Computed values

HSE06 (partly with r²SCAN force constants) + T-matrix and Boltzmann transport gives a substitutional Ga impurity at the Zn site in zinc(II) selenide (+1 charge state, 1 × 10²⁰ defects per cm³, excluding phonon scattering by free carriers) (remark: the same calculation in r2SCAN missed its lab check on dopants that give free carriers; the defect's scattering is probably a little low) a loss of lattice thermal conductivity (LTC) at room temperature of 7.0 % and a defect-induced thermal resistivity at room temperature of 4.3 m K/kW.
r²SCAN + T-matrix and Boltzmann transport gives a substitutional Cl dopant in silicon (charge state +2, 1 unpaired electron, free-carrier scattering neglected, defect concentration 1 × 10²⁰ cm⁻³) (remark: this method missed its lab check on dopants that give free carriers; leaves out scattering by the defect's spin or reorientation; rough, as an atom is too loosely held to be harmonic; its structure depends on the supercell's size) a loss of lattice thermal conductivity (LTC) at room temperature of 73 % and a defect-induced thermal resistivity at room temperature of 16 m K/kW.
HSE06 (partly with r²SCAN force constants) + T-matrix and Boltzmann transport predicts that a substitutional Ir impurity at the C site in 4H-silicon carbide (4H polytype, C k site, charge state -1, Ir relaxed off-site, free-carrier scattering neglected, defect concentration 1×10²⁰ cm⁻³, directionally averaged) (remark: the same calculation in r2SCAN missed its lab check on dopants that give free carriers; the defect's scattering is probably a little low; from a small supercell, whose images affect the defect strongly) has a loss of lattice thermal conductivity (LTC) at room temperature of 76 % and a defect-induced thermal resistivity at room temperature of 6.6 m K/kW.